Computed values

| Formula | Functional | Remark | E_f(Rh_W) with respect to solid Rh and W [eV] | Energy of the impurity at this site relative to the same kind of site 5.1 Å deep (negative means more stable here) [eV] |
|---|---|---|---|---|
| Rh in place of one W atom 1.2 Å below the Si-terminated tetragonal WSi2(112) surface | r2SCAN+rVV10 on rescaled rev-vdW-DF2 geometries | the same calculation in rev-vdW-DF2 missed its lab check on pure metals | -0.61 | -0.76 |